First-principles data

Formula  Space group  System  Method  Remark  Result
GeSeTe  -  freestanding sheet, in-plane ε_xx = ε_yy = +0.5%  SOGGA  -  density of states within about 0.2 eV of the Fermi energy 0.549 states/eV per atom; strain energy 0.360 meV/atom; average in-plane stress σ_2D (+ tensile, − compressive) 0.407 N/m
Mo3RuCN  Imm2, no. 44  -  DFT-PBEsol  doubtful: the average over energy may be far from the value at the Fermi level itself, and can even change the other way  density of states within about 0.2 eV of the Fermi energy 0.652 states/eV per atom
LaIrCoO6  P312, no. 149  under 8 GPa pressure  GAM  -  density of states within about 0.2 eV of the Fermi energy 0.346 states/eV per atom; spin polarization around the Fermi energy -28.50 %; maximum atom-resolved spin moment 1.124 μB
Ni2AuIn2  P3m1, no. 156  under 8 GPa pressure  DFT-PBEsol  -  density of states within about 0.2 eV of the Fermi energy 0.487 states/eV per atom
Mg6BiSbN  F-43m, no. 216  (001) plane strained biaxially by +3%  DFT-HSE06  -  density of states within about 0.2 eV of the Fermi energy 0.289 states/eV per atom
NbRuO4  Cmmm, no. 65  -  v2-sregTM  -  density of states within about 0.2 eV of the Fermi energy 0.626 states/eV per atom
ZrRu2Sn  Fm-3m  -  WC  -  density of states within about 0.2 eV of the Fermi energy 0.121 states/eV per atom
RbPrSe2  R-3m, no. 166  under 1.5 GPa pressure  DFT-r2SCAN  doubtful: the run may have ended in a false, metastable or unconverged electronic or spin state  density of states within about 0.2 eV of the Fermi energy 2.161 states/eV per atom; ⟨v_F⟩ 0.436 10⁵ m/s; maximum atom-resolved spin moment 1.923 μB